Computed values

Task: estimate the mBEEF result for MgScIrPt in F-43m, No. 216.
Answer: mean Fermi velocity 4.713 10⁵ m/s